Relaxed structures from a DFT study of these cases:
- an O vacancy with added 2 H near the interface of Hf0.5Zr0.5O2/SiO2 on Si(001)
- an O vacancy near the interface of Hf0.5Zr0.5O2/SiO2 on Si(001)

They can include metastable forms and reference structures, such as a clean host or a free molecule. Learned potentials proposed many of the starting structures, and made any amorphous part.

A periodic cell (H6Hf17O129Si122Zr16), relaxed in r2SCAN:
290
Lattice="10.8885 0 0 0 10.8885 0 1.0861 -0.355 38.0228" pbc="T T T"
O 2.861 2.731 0.127
O 8.33 8.111 0.199
Si 4.035 3.863 0.278
Si 9.463 9.277 0.27
Si 1.597 1.737 0.404
Si 2.012 7.056 0.382
Si 4.119 9.389 0.412
Si 7.21 6.972 0.501
Si 7.516 1.803 0.565
Si 9.192 3.579 0.597
Si 0.251 8.155 1.54
Si 2.837 0.055 1.599
Si 5.68 2.788 1.643
Si 8.487 0.024 1.715
Si 3.036 5.464 1.718
Si 5.644 8.197 1.743
Si 0.112 2.765 1.846
Si 8.322 5.384 1.793
Si 4.283 1.377 2.965
Si 9.799 6.792 2.992
Si 1.546 9.532 2.99
Si 7.046 9.571 3.047
Si 1.573 4.153 3.067
Si 4.357 6.8 3.123
Si 9.798 1.293 3.187
Si 6.94 4.1 3.151
Si 5.639 0.024 4.377
Si 2.942 2.732 4.37
Si 8.362 2.701 4.432
Si 0.227 5.486 4.435
Si 2.926 8.185 4.376
Si 8.418 8.161 4.365
Si 5.66 5.462 4.528
Si 0.273 10.833 4.484
Si 1.622 1.363 5.782
Si 6.997 1.355 5.773
Si 4.269 4.072 5.795
Si 9.748 4.083 5.767
Si 1.586 6.84 5.773
Si 7.074 6.827 5.799
Si 4.299 9.533 5.755
Si 9.754 9.491 5.787
Si 8.38 -0.011 7.103
Si 0.228 2.717 7.123
Si 5.655 2.719 7.132
Si 2.927 5.464 7.124
Si 5.675 8.18 7.129
Si 2.965 0.004 7.152
Si 8.408 5.438 7.157
Si 0.225 8.15 7.155
Si 9.732 1.35 8.472
Si 4.334 1.361 8.511
Si 1.58 4.103 8.477
Si 7.019 4.067 8.495
Si 4.312 6.794 8.487
Si 9.767 6.793 8.525
Si 1.588 9.514 8.499
Si 7.049 9.533 8.489
Si 11.072 -0.033 9.825
Si 2.975 2.769 9.817
Si 5.717 0.007 9.855
Si 8.366 2.692 9.856
Si 5.666 5.427 9.858
Si 11.116 5.423 9.874
Si 2.968 8.16 9.856
Si 8.388 8.161 9.859
Si 1.584 1.374 11.059
Si 9.708 4.07 11.199
Si 1.602 6.79 11.214
Si 7.02 6.795 11.208
Si 4.387 9.512 11.186
Si 7.039 1.338 11.285
Si 4.337 4.074 11.263
Si 9.717 9.518 11.255
Si 3.003 0.079 12.367
Si 11.092 2.645 12.435
Si 8.359 5.446 12.58
Si 2.983 5.471 12.597
Si 11.115 8.146 12.559
Si 5.719 8.151 12.619
Si 8.339 -0.064 12.691
Si 5.691 2.704 12.665
Si 1.557 4.014 13.744
Si 1.703 9.582 13.671
Si 4.29 1.28 13.938
Si 9.804 1.303 13.906
Si 9.745 6.804 13.945
Si 7.036 4.096 14.033
Si 4.304 6.855 14.014
Si 7.017 9.455 14.163
Si 0.574 0.127 15.098
Si 2.63 2.461 15.098
Si 10.956 5.175 15.083
Si 3.297 8.689 15.124
Si 8.76 2.948 15.182
Si 5.088 10.348 15.233
Si 5.872 5.721 15.345
Si 8.248 7.826 15.489
O 1.566 1.324 15.607
O 9.863 4.072 15.682
O 7.068 6.74 15.797
H 0.83 5.819 16.173
O 11.19 10.109 16.442
O 8.21 2.169 16.507
O 3.063 3.227 16.464
O 2.445 8.434 16.53
H 5.34 -0.127 16.643
O 5.135 5.34 16.753
O 8.906 8.092 16.985
Si 1.316 9.241 17.384
O 6.499 3.486 17.932
Si 7.898 2.67 18.013
Si 2.554 3.353 17.997
O 1.074 4.064 18.042
O 9.985 5.916 18.049
Si 5.335 4.581 18.163
Si 9.809 7.516 18.213
O 11.27 8.207 18.204
O 2.137 10.185 18.395
O 9.244 3.456 18.509
O 2.378 1.905 18.65
Si 10.502 4.493 18.649
O 3.85 4.109 18.67
O 7.526 1.426 18.936
O 5.991 5.526 19.317
Si 1.985 0.547 19.409
O 9.133 7.817 19.685
O 6.449 10.028 19.847
O 11.309 0.608 19.868
Si 7.505 0.359 20.133
O 10.78 4.703 20.23
O 9 10.624 20.183
O 2.967 0.346 20.669
Si 6.467 5.24 20.844
Si 10.362 0.095 21.097
O 7.955 4.682 21.173
Si 9.211 8.218 21.247
Hf 5.913 8.785 21.257
O 5.379 4.241 21.514
O 6.459 6.73 21.502
O 7.167 1.063 21.554
O 10.392 9.317 21.625
O 3.085 2.971 21.669
O 3.153 5.672 21.713
O 4.093 8.117 21.685
Zr 9.867 4.73 21.913
O 7.852 8.716 22.018
H 9.51 0.934 22.05
Si 3.883 4.272 22.103
O 9.496 6.874 22.166
O 1.532 7.742 22.192
O 0.75 0.356 22.319
H 10.406 2.869 22.275
Si 3.001 7.147 22.362
Hf 2.958 1.108 22.473
O 5.467 10.165 22.601
O 11.411 5.067 23.279
Zr 0.907 9.304 23.277
Hf 6.603 0.836 23.441
Zr 7.604 6.746 23.372
O 2.767 9.964 23.365
O 4.806 1.743 23.483
O 1.707 2.117 23.7
Hf 10.553 1.629 23.814
O 3.806 4.39 23.797
O 6.507 5.061 23.825
O 8.49 2.071 23.935
O 8.907 5.033 23.967
O 3.366 7.156 24.035
O 5.875 7.622 24.089
Zr 4.518 9.266 24.278
Hf 1.809 4.006 24.448
O 10.72 -0.175 24.729
O 11.569 7.927 24.807
Zr 10.411 6.192 24.858
O 8.732 7.595 24.859
O 6.322 10.191 24.9
Zr 7.565 3.642 25.014
Hf 5.028 5.889 24.971
O 3.764 0.263 25.28
O 10.984 3.074 25.313
O 6.582 1.731 25.428
Zr 4.504 2.2 25.598
O 1.302 5.546 25.738
O 5.592 4.028 25.917
O 2.715 3.068 26.054
Hf 2.211 7.367 26.167
O 3.767 8.758 26.181
O 6.676 6.339 26.327
O 3.773 6.001 26.535
O 8.666 9.836 26.58
O 9.698 6.056 26.692
Zr 6.869 -0.158 26.787
Hf 10.581 10.518 26.815
O 7.988 3.784 26.939
Hf 8.272 7.67 26.866
O 1.502 0.827 26.954
O 1.308 9.179 26.983
Zr 3.072 10.515 27.079
O 9.959 1.516 27.162
Hf 0.922 2.754 27.271
O 4.766 1.034 27.397
O 6.548 8.886 27.617
Zr 6.488 4.987 27.892
O 9.946 7.958 28.13
O 7.297 1.213 28.213
O 1.981 6.97 28.179
O 10.372 3.995 28.277
Hf 8.876 2.574 28.465
O 2.204 3.825 28.451
O 4.889 3.784 28.512
Zr 3.389 5.499 28.604
O 7.966 6.251 28.615
Hf 9.898 5.913 28.86
O 5.207 6.492 28.895
O 10.608 10.382 28.913
Zr 11.69 8.561 29.093
O 2.747 9.758 29.066
Zr 5.59 1.975 29.205
O 0.884 1.911 29.428
O 7.275 3.526 29.456
Hf 5.79 8.388 29.459
O 5.425 10.516 29.675
O 3.728 1.553 29.944
O 11.054 6.946 30.215
Hf 2.331 2.983 30.306
O 9.224 1.924 30.355
O 2.949 5.108 30.494
O 7.386 8.231 30.469
Hf 3.676 10.429 30.638
Zr 10.852 0.521 30.666
O 9.501 4.726 30.82
O 4.471 8.534 31.008
O 11.675 9.395 31.008
O 5.798 2.577 31.307
Zr 7.871 3.286 31.485
O 1.946 0.896 31.671
O 1.006 3.729 31.715
Si 10.534 4.543 32.04
Si 7.685 8.443 32.041
O 3.437 3.363 32.206
O 7.052 4.999 32.165
O 2.374 7.244 32.332
O 9.139 7.876 32.329
Hf 11.124 7.888 32.254
O 9.846 0.175 32.391
O 7.435 9.997 32.386
Si 4.804 2.617 32.596
Zr 2.479 5.204 32.57
O 7.737 1.745 32.724
O 11.188 5.84 32.736
O 3.168 9.857 32.778
O 4.262 1.106 32.929
O 6.48 7.643 32.874
Si 8.364 0.293 33.016
Hf 4.035 7.982 33.043
Si 2.725 0.501 33.066
O 9.73 3.619 33.145
O 4.712 5.982 33.065
Si 6.359 5.99 33.201
O 5.423 3.326 33.928
O 11.183 8.75 34.035
O 1.914 0.811 34.389
O 2.412 5.243 34.531
O 8.218 0.093 34.635
O 7.174 5.867 34.608
Si 9.962 3.463 34.804
O 3.389 7.664 34.909
O 11.49 2.908 35.142
O 8.769 2.534 35.339
O 9.246 7.493 35.344
O 3.469 2.571 35.406
O 9.627 4.937 35.365
Si 1.94 1.984 35.519
Si 5.096 2.826 35.461
Si 2.428 6.502 35.547
Si 10.739 8.171 35.466
O 6.177 1.599 35.626
Si 8.477 6.084 35.567
Si 7.789 1.27 35.653
O 11.808 7.018 35.847
O 5.426 3.842 36.696
O 10.793 9.262 36.698
O 1.857 1.291 36.983
O 2.868 5.915 36.998
O 8.154 0.8 37.145
O 7.864 6.006 37.069
H 5.857 9.598 37.222
H 10.762 3.646 37.29
O 4.123 7.896 37.964

A periodic cell (H6Hf17O129Si122Zr16, charge +2), relaxed in r2SCAN:
290
Lattice="10.8885 0 0 0 10.8885 0 1.0861 -0.355 38.0228" pbc="T T T"
O 2.858 2.754 0.091
O 8.325 8.128 0.148
Si 4.037 3.876 0.284
Si 9.458 9.294 0.269
Si 1.606 1.751 0.412
Si 2.009 7.082 0.41
Si 4.106 9.411 0.419
Si 7.209 6.991 0.486
Si 7.514 1.82 0.59
Si 9.184 3.598 0.604
Si 2.834 0.076 1.617
Si 0.239 8.179 1.554
Si 8.484 0.038 1.727
Si 5.672 2.805 1.658
Si 3.036 5.483 1.729
Si 5.64 8.215 1.735
Si 0.112 2.787 1.843
Si 8.314 5.41 1.793
Si 4.27 1.405 2.985
Si 9.782 6.82 3.005
Si 1.532 9.562 3.007
Si 1.562 4.179 3.076
Si 4.352 6.828 3.132
Si 7.033 9.591 3.054
Si 9.793 1.321 3.195
Si 6.929 4.132 3.159
Si 5.63 0.051 4.391
Si 8.352 2.733 4.441
Si 2.929 2.764 4.388
Si 0.215 5.515 4.446
Si 2.916 8.215 4.389
Si 8.403 8.191 4.381
Si 0.259 -0.022 4.504
Si 5.65 5.493 4.543
Si 1.607 1.4 5.803
Si 6.983 1.391 5.787
Si 4.253 4.109 5.812
Si 9.732 4.118 5.783
Si 1.569 6.873 5.789
Si 7.058 6.863 5.819
Si 9.735 9.527 5.806
Si 4.284 9.569 5.773
Si 8.36 0.027 7.124
Si 0.211 2.757 7.145
Si 5.638 2.757 7.149
Si 2.908 5.5 7.145
Si 2.951 0.044 7.174
Si 8.392 5.476 7.178
Si 0.206 8.188 7.175
Si 5.659 8.219 7.151
Si 4.312 1.409 8.537
Si 9.713 1.39 8.492
Si 1.557 4.145 8.505
Si 6.997 4.111 8.516
Si 4.289 6.839 8.507
Si 1.568 9.557 8.518
Si 7.024 9.579 8.517
Si 9.744 6.837 8.551
Si 11.053 0.011 9.85
Si 5.689 0.056 9.886
Si 8.347 2.736 9.874
Si 2.949 2.814 9.852
Si 5.641 5.475 9.878
Si 11.095 5.472 9.904
Si 2.945 8.206 9.879
Si 8.366 8.211 9.889
Si 1.556 1.416 11.099
Si 9.683 4.114 11.223
Si 1.578 6.845 11.245
Si 6.983 6.852 11.232
Si 4.347 9.568 11.217
Si 7.021 1.39 11.309
Si 4.305 4.136 11.292
Si 9.701 9.568 11.288
Si 2.957 0.116 12.425
Si 11.065 2.694 12.474
Si 2.955 5.539 12.639
Si 8.328 5.499 12.588
Si 5.679 8.216 12.647
Si 11.1 8.2 12.604
Si 8.326 -0.007 12.72
Si 5.665 2.762 12.676
Si 1.529 4.071 13.78
Si 1.657 9.635 13.774
Si 4.273 1.341 13.954
Si 9.775 1.361 13.96
Si 6.993 4.169 14.042
Si 9.715 6.844 13.96
Si 4.251 6.955 14.064
Si 6.997 9.514 14.178
Si 2.62 2.519 15.115
Si 10.908 5.212 15.114
Si 0.543 0.207 15.193
Si 8.7 3.016 15.194
Si 3.286 8.81 15.234
Si 5.835 5.811 15.344
Si 5.094 10.435 15.262
Si 8.221 7.875 15.486
O 1.558 1.4 15.671
O 9.811 4.119 15.752
O 7.046 6.796 15.843
H 0.772 5.854 16.219
O 8.08 2.243 16.512
O 3.067 3.266 16.503
O 11.19 10.269 16.608
H 5.356 -0.025 16.67
O 2.516 8.692 16.724
O 5.066 5.456 16.755
O 8.905 8.146 16.987
Si 1.297 9.383 17.544
Si 7.758 2.755 17.995
Si 2.532 3.398 18.012
O 6.379 3.59 17.982
O 0.992 3.982 18.066
O 9.962 5.967 18.115
Si 5.222 4.704 18.155
Si 9.79 7.579 18.215
O 11.255 8.255 18.251
O 9.126 3.505 18.513
Si 10.428 4.497 18.615
O 3.737 4.277 18.694
O 1.954 10.283 18.741
O 2.581 1.975 18.776
O 7.357 1.513 18.948
O 5.849 5.623 19.356
Si 1.937 0.759 19.591
O 9.06 7.927 19.675
O 11.274 1.189 19.883
O 6.395 10.068 19.926
Si 7.336 0.489 20.167
O 10.697 4.656 20.226
O 8.917 0.042 20.321
Si 9.978 1.15 20.789
H 9.352 2.496 20.853
Si 6.294 5.247 20.857
O 2.657 0.582 21.039
O 7.774 4.659 21.166
Si 9.167 8.216 21.253
Hf 5.862 8.808 21.314
O 5.247 4.16 21.507
O 7.028 1.156 21.611
O 6.283 6.721 21.568
Zr 9.682 4.723 21.822
O 3.19 5.7 21.772
O 10.299 9.198 21.785
O 4.03 8.219 21.966
O 7.761 8.684 22.035
O 9.341 6.755 22.068
O 2.822 3.092 22.329
Si 3.868 4.326 22.298
O 1.432 7.566 22.283
O 10.477 0.954 22.375
H 11.402 1.29 22.47
Si 2.935 7.129 22.462
O 5.245 10.323 22.578
Hf 3.11 1.002 22.903
O 11.225 4.651 23.194
Zr 11.519 9.102 23.332
Zr 7.564 6.711 23.39
O 2.449 9.933 23.364
Hf 6.557 0.841 23.51
O 4.904 1.953 23.593
O 1.392 1.728 23.788
O 6.439 5.058 23.834
O 8.47 2.075 23.95
O 3.83 4.562 23.954
O 8.83 4.948 23.976
O 3.317 7.177 24.126
O 5.857 7.638 24.131
Zr 4.38 9.187 24.164
Hf 1.821 3.776 24.256
Hf 10.303 1.529 24.609
O 11.451 7.73 24.831
O 10.626 10.457 24.804
Zr 10.428 5.917 24.923
O 8.762 7.438 24.868
O 6.178 10.165 24.859
O 3.654 0.345 25.048
Zr 7.479 3.656 25.03
Hf 5.028 5.926 25.045
O 6.621 1.673 25.507
O 11.008 3.224 25.482
O 1.47 5.45 25.488
Zr 4.571 2.207 25.747
O 2.706 2.929 25.957
O 5.587 4.015 25.973
Hf 2.197 7.287 26.12
O 3.72 8.789 26.096
O 6.74 6.228 26.347
O 8.489 9.748 26.439
O 3.809 6.037 26.61
O 1.334 0.75 26.839
O 9.765 1.343 26.752
O 9.849 5.984 26.791
Zr 6.715 10.6 26.771
O 8.031 3.735 26.921
Hf 8.273 7.612 26.853
O 1.317 9.097 26.918
Hf 10.425 10.194 26.887
Zr 2.951 10.495 26.946
O 4.705 0.87 27.346
Hf 1.034 2.702 27.341
O 6.501 8.744 27.604
O 9.98 8.228 27.871
Zr 6.541 4.909 27.958
O 7.262 1.07 28.199
O 1.968 6.908 28.157
Hf 8.861 2.368 28.349
O 10.384 3.798 28.27
O 2.32 3.79 28.405
O 4.952 3.667 28.52
Zr 3.43 5.507 28.634
O 8.054 6.221 28.621
Hf 9.929 5.706 28.887
O 5.286 6.388 28.947
O 2.732 9.774 28.944
O 10.624 10.431 28.918
Zr 0.83 8.525 29.048
Zr 5.628 1.864 29.275
O 0.991 1.868 29.372
O 7.384 3.427 29.403
Hf 5.812 8.338 29.486
O 5.428 10.465 29.683
O 3.76 1.503 29.936
O 10.978 6.94 30.08
O 9.291 1.838 30.258
Hf 2.4 2.966 30.319
O 7.438 8.244 30.443
O 2.903 5.087 30.479
Hf 3.627 10.36 30.589
Zr 10.912 0.508 30.683
O 9.595 4.637 30.787
O 4.404 8.463 30.93
O 11.764 9.343 30.957
O 5.868 2.519 31.292
Zr 7.953 3.236 31.47
O 2.006 0.864 31.652
O 1.062 3.632 31.741
Si 10.605 4.478 32.044
Si 7.742 8.398 32.027
O 3.534 3.355 32.148
O 7.082 4.94 32.105
O 2.411 7.21 32.338
O 9.193 7.809 32.28
Hf 11.178 7.871 32.271
O 9.904 0.125 32.375
O 7.502 9.941 32.41
Si 4.875 2.588 32.6
Zr 2.555 5.171 32.615
O 7.816 1.69 32.663
O 11.254 5.81 32.659
O 3.222 9.834 32.742
O 6.507 7.585 32.802
O 4.315 1.089 32.926
Si 8.426 0.244 33.031
O 4.741 5.941 33.03
Si 2.788 0.479 33.064
O 9.751 3.597 33.129
Hf 4.074 7.954 33.053
Si 6.397 5.932 33.163
O 5.477 3.317 33.917
O 11.188 8.754 34.007
O 1.952 0.791 34.366
O 2.435 5.234 34.545
O 8.268 0.091 34.64
O 7.221 5.833 34.555
Si 9.99 3.449 34.815
O 3.425 7.635 34.885
O 11.52 2.887 35.104
O 8.776 2.533 35.308
O 9.664 4.939 35.327
O 9.261 7.489 35.288
O 3.497 2.562 35.353
Si 1.972 1.966 35.513
Si 5.126 2.815 35.467
Si 10.741 8.182 35.461
O 6.201 1.579 35.595
Si 8.504 6.077 35.551
Si 2.444 6.501 35.57
Si 7.814 1.264 35.667
O 11.823 7.027 35.789
O 5.449 3.836 36.685
O 10.803 9.269 36.678
O 1.884 1.282 36.967
O 2.865 5.933 37.014
O 7.88 6.013 37.038
O 8.175 0.815 37.153
H 5.833 9.625 37.222
H 10.727 3.64 37.275
O 4.105 7.923 37.955

A periodic cell (H6Hf17O129Si122Zr16, charge +2), relaxed in r2SCAN:
290
Lattice="10.8885 0 0 0 10.8885 0 1.0861 -0.355 38.0228" pbc="T T T"
O 2.851 2.745 0.103
O 8.317 8.12 0.171
Si 4.027 3.871 0.297
Si 9.451 9.284 0.289
Si 1.596 1.747 0.423
Si 1.998 7.067 0.416
Si 4.096 9.397 0.417
Si 7.2 6.985 0.511
Si 7.505 1.813 0.591
Si 9.175 3.589 0.609
Si 2.825 0.064 1.614
Si 0.233 8.166 1.564
Si 8.474 0.033 1.733
Si 5.665 2.796 1.661
Si 3.027 5.473 1.739
Si 5.628 8.21 1.744
Si 8.308 5.398 1.802
Si 0.101 2.779 1.851
Si 4.263 1.392 2.982
Si 9.777 6.807 3.01
Si 1.527 9.552 3.008
Si 1.553 4.169 3.08
Si 4.343 6.82 3.137
Si 7.023 9.584 3.057
Si 9.783 1.312 3.199
Si 6.922 4.119 3.163
Si 5.62 0.042 4.39
Si 8.344 2.721 4.444
Si 2.92 2.75 4.384
Si 0.207 5.503 4.449
Si 2.908 8.204 4.391
Si 8.394 8.179 4.378
Si 0.252 -0.035 4.502
Si 5.643 5.482 4.542
Si 1.6 1.387 5.798
Si 6.973 1.379 5.785
Si 4.244 4.096 5.805
Si 9.724 4.106 5.782
Si 1.562 6.862 5.787
Si 7.051 6.851 5.814
Si 9.727 9.513 5.8
Si 4.276 9.558 5.77
Si 8.353 0.013 7.115
Si 0.204 2.742 7.138
Si 5.627 2.744 7.142
Si 2.902 5.486 7.137
Si 5.652 8.206 7.143
Si 2.942 0.031 7.168
Si 8.384 5.464 7.171
Si 11.086 8.174 7.167
Si 4.304 1.395 8.529
Si 9.707 1.374 8.48
Si 1.552 4.13 8.495
Si 6.989 4.096 8.503
Si 4.282 6.823 8.495
Si 9.737 6.823 8.542
Si 1.558 9.544 8.506
Si 7.018 9.565 8.506
Si 11.045 -0.005 9.838
Si 2.939 2.797 9.842
Si 5.684 0.042 9.872
Si 8.338 2.719 9.856
Si 5.634 5.459 9.863
Si 11.089 5.455 9.889
Si 2.937 8.191 9.86
Si 8.36 8.198 9.877
Si 1.544 1.398 11.087
Si 9.677 4.093 11.2
Si 1.571 6.832 11.224
Si 6.979 6.836 11.212
Si 4.338 9.553 11.194
Si 7.018 1.373 11.293
Si 4.302 4.117 11.275
Si 9.694 9.555 11.276
Si 2.952 0.099 12.406
Si 11.043 2.668 12.459
Si 2.948 5.521 12.609
Si 8.329 5.481 12.56
Si 5.67 8.2 12.617
Si 11.095 8.185 12.585
Si 8.319 -0.018 12.709
Si 5.664 2.742 12.658
Si 1.516 4.054 13.737
Si 1.654 9.618 13.753
Si 4.272 1.32 13.933
Si 9.711 6.824 13.933
Si 9.762 1.341 13.968
Si 7.003 4.149 14.012
Si 4.249 6.932 14.027
Si 6.981 9.497 14.149
Si 2.614 2.511 15.069
Si 10.913 5.198 15.086
Si 0.55 0.19 15.18
Si 8.698 3.011 15.201
Si 3.28 8.772 15.201
Si 5.08 10.408 15.245
Si 5.841 5.788 15.293
Si 8.208 7.86 15.441
O 1.558 1.395 15.641
O 9.823 4.106 15.747
O 7.038 6.778 15.819
H 0.801 5.838 16.175
O 3.054 3.29 16.439
O 8.06 2.287 16.537
O 11.22 10.256 16.599
H 5.347 -0.057 16.653
O 5.061 5.394 16.685
O 2.498 8.61 16.679
O 8.907 8.153 16.927
Si 1.317 9.343 17.519
Si 7.773 2.776 18.035
Si 2.537 3.377 17.955
O 9.966 5.958 18.012
O 6.415 3.648 18.073
O 1.005 3.972 18.054
Si 5.203 4.718 18.12
Si 9.78 7.568 18.152
O 11.241 8.249 18.239
O 9.16 3.506 18.547
Si 10.449 4.517 18.567
O 2.593 1.931 18.661
O 3.733 4.249 18.655
O 2.043 10.217 18.691
O 7.386 1.529 18.979
O 5.729 5.736 19.293
Si 2.022 0.709 19.521
O 9.007 7.854 19.6
O 11.359 1.077 19.853
O 6.433 10.079 19.933
Si 7.419 0.472 20.172
O 10.706 4.769 20.181
O 8.987 -0.002 20.272
Si 6.222 5.295 20.756
O 2.84 0.581 20.92
Si 10.142 0.959 20.865
O 7.672 4.575 20.913
H 9.541 2.34 21
Si 9.152 8.121 21.177
Hf 5.858 8.828 21.307
O 5.202 4.225 21.453
O 6.307 6.715 21.542
O 7.12 1.116 21.63
Zr 9.494 4.582 21.605
O 10.326 9.041 21.684
O 3.084 5.731 21.805
O 4.024 8.214 21.864
O 9.27 6.643 21.981
O 7.784 8.648 21.999
O 2.838 3.118 22.299
Si 3.841 4.379 22.268
O 10.638 0.598 22.368
O 1.414 7.63 22.378
Si 2.924 7.193 22.472
O 5.286 10.327 22.608
Hf 3.21 0.996 22.791
O 10.936 3.646 22.968
Zr 11.521 9.305 23.239
O 2.541 9.962 23.326
Zr 7.567 6.782 23.367
Hf 6.637 0.848 23.528
O 4.96 1.941 23.614
H 10.324 3.97 23.667
O 1.663 1.647 23.871
O 8.506 2.113 23.904
O 3.895 4.584 23.919
O 9.017 4.981 23.92
O 6.568 5.091 23.858
O 3.361 7.247 24.117
O 5.863 7.661 24.091
Hf 10.5 1.561 24.151
Zr 4.425 9.24 24.221
Hf 1.923 3.698 24.276
O 11.432 7.967 24.841
O 10.655 10.602 24.832
Zr 10.342 6.216 24.937
O 8.675 7.551 24.9
O 6.323 10.171 24.888
Hf 5.063 5.932 25.047
O 3.793 0.274 25.134
Zr 7.564 3.65 25.058
O 1.379 5.541 25.084
O 11.093 3.126 25.426
O 6.698 1.7 25.532
Zr 4.627 2.187 25.768
O 2.781 3.006 25.947
O 5.639 4.024 25.941
Hf 2.188 7.329 26.062
O 3.732 8.738 26.142
O 6.7 6.306 26.39
O 3.718 5.973 26.518
O 8.644 9.773 26.632
O 9.821 6.027 26.739
Zr 6.846 -0.214 26.809
O 1.502 0.771 26.926
O 8.055 3.785 26.945
Hf 10.559 10.414 26.913
Hf 8.253 7.657 26.966
O 1.321 9.121 26.988
Zr 3.058 10.461 27.037
O 9.956 1.462 27.093
Hf 0.97 2.693 27.328
O 4.795 0.876 27.385
O 6.527 8.824 27.637
Zr 6.531 4.932 27.97
O 1.879 6.831 28.064
O 7.319 1.16 28.233
O 9.955 7.956 28.163
O 10.42 3.944 28.298
O 2.309 3.743 28.396
Hf 8.91 2.511 28.48
O 4.949 3.667 28.482
Zr 3.384 5.474 28.587
O 8.029 6.215 28.634
Hf 9.965 5.864 28.932
O 5.221 6.425 28.895
O 2.818 9.703 28.999
O 10.649 10.347 28.963
Zr 0.857 8.51 29.104
Zr 5.644 1.891 29.3
O 0.93 1.877 29.418
O 7.344 3.493 29.468
Hf 5.769 8.355 29.501
O 5.451 10.497 29.741
O 3.747 1.514 29.932
O 11.131 6.915 30.219
Hf 2.369 2.966 30.322
O 9.288 1.893 30.353
O 2.911 5.09 30.452
O 7.383 8.196 30.464
Hf 3.655 10.39 30.647
Zr 10.908 0.495 30.722
O 9.567 4.719 30.818
O 4.435 8.493 30.997
O 0.904 9.367 31.006
O 5.849 2.543 31.32
Zr 7.937 3.273 31.529
O 1.99 0.885 31.677
O 1.045 3.689 31.737
Si 7.726 8.407 32.036
Si 10.586 4.526 32.061
O 7.068 4.975 32.144
O 3.507 3.37 32.156
O 9.193 7.846 32.264
Hf 11.185 7.881 32.3
O 9.886 0.135 32.403
O 2.415 7.227 32.362
O 7.489 9.961 32.379
Si 4.847 2.609 32.616
Zr 2.537 5.192 32.611
O 7.788 1.705 32.702
O 11.241 5.828 32.737
O 3.208 9.85 32.78
O 4.293 1.104 32.932
O 6.515 7.614 32.864
Si 8.399 0.254 33.039
Si 2.766 0.493 33.091
O 9.737 3.616 33.136
O 4.735 5.968 33.056
Hf 4.068 7.97 33.1
Si 6.386 5.961 33.204
O 5.451 3.332 33.935
O 11.181 8.764 34.042
O 1.928 0.801 34.389
O 2.442 5.234 34.544
O 8.227 0.075 34.646
O 7.198 5.837 34.598
Si 9.974 3.452 34.823
O 3.408 7.641 34.923
O 11.506 2.9 35.117
O 8.771 2.517 35.307
O 9.25 7.487 35.312
O 3.481 2.566 35.371
O 9.641 4.933 35.353
Si 1.953 1.978 35.532
Si 5.108 2.823 35.481
Si 10.733 8.175 35.484
O 6.184 1.587 35.606
Si 8.49 6.077 35.58
Si 2.43 6.489 35.583
Si 7.795 1.259 35.671
O 11.806 7.009 35.805
O 5.435 3.841 36.701
O 10.8 9.259 36.704
O 1.864 1.29 36.983
O 2.848 5.911 37.026
O 7.867 6.008 37.066
O 8.16 0.809 37.156
H 5.823 9.606 37.218
H 10.724 3.636 37.284
O 4.097 7.905 37.959
